Q: What does r2SCAN give for trippkeite As2CuO4?
A: The bulk modulus B is 35 GPa.

Q: What does r2SCAN shifted to the HSE06 gap give for HfLiS4Sc in Imma, no. 74?
A: The static refractive index n(0) is 2.49, the ε∞ is 6.22, the refractive index at 589 nm is 2.73, the Δn(λ → ∞) is 0.080, the birefringence value (Δn) at λ = 589 nm is 0.144 and the direct absorption onset at α = 1 μm⁻¹ is 2.35 eV.

Task: estimate the r2SCAN result for Al2Cu3Sr in Cmcm, no. 63.
Answer: average QTAIM charge of Sr 1.37 e, average QTAIM charge of Cu -1.29 e and average QTAIM charge of Al 1.25 e

Q: What does r2SCAN give for CuNbTe2 in P21/m?
A: The DOS at EF is 0.34 per eV per atom.

Q: What does r2SCAN+U give for FeMnO8P2 in Pmn2_1, no. 31?
A: The maximum integrated spin magnetization within an atomic sphere is 3.96 μB, the avg. spin splitting (VBM − 1 eV to VBM) is 0.015 eV, the mean spin splitting ⟨ΔEs⟩ of the empty bands (lowest 1 eV) is 0.010 eV and the min E(other magnetic orders) − min E(altermagnetic orders) is 1.2 meV per magnetic atom.

Task: estimate the r2SCAN result for Au2BaGeIn in P4/nmm, no. 129.
Answer: C11 104 GPa, C12 38.7 GPa, C13 60.5 GPa, C33 95.7 GPa, C44 33.8 GPa and C66 21.3 GPa

Q: What does r2SCAN give for GaInMg2Sr in I4mm, no. 107?
A: The theoretical electronic band gap is 0.00 eV.

Task: estimate the r2SCAN+U result for BaCuO6Se2 in P2_1/c, no. 14.
Answer: average QTAIM charge of Ba 1.70 e, average QTAIM charge of Cu 1.25 e, average QTAIM charge of Se 2.01 e and average QTAIM charge of O -1.16 e

Task: estimate the r2SCAN result for yavapaiite-type BaGe(PO4)2 in C2/m.
Answer: theoretical direct gap Eg^dir 5.42 eV

Task: estimate the r2SCAN result for B4Nd2Ni5 in C2/m, no. 12.
Answer: imaginary part of the interband dielectric function at 3 eV 13 and imaginary part of the interband dielectric function at 5 eV 7.2

Q: What does r2SCAN give for Ca2Ni3Rh in R-3m?
A: The bulk resistivity times mean free path along the axis where the product is largest is 18.6 ×10⁻¹⁶ Ω m² and the current spin polarisation P is -16 %.

Task: estimate the r2SCAN result for CuF6Li2Na in R3, no. 146.
Answer: magnetization M 0.20 μB per atom